Computed values

- barium tin zinc antimonide BaSnZnSb₂ (space group Cmc2₁, #36), at 3 GPa: BEEF-vdW cell volume per atom 30 Å3/atom
- magnesium iridium nickel carbide MgIrNi₂C (space group P4/mmm, #123): AM05 cell volume per atom 12 Å3/atom
- GeSc₂STe₃ (space group R3m, #160), +1% biaxial strain in the (0001) plane: rVV10 cell volume per atom 27 Å3/atom
- tin lead titanium oxide SnPbTi₂O₆ (space group I4mm, #107): HSE06 cell volume per atom 14 Å3/atom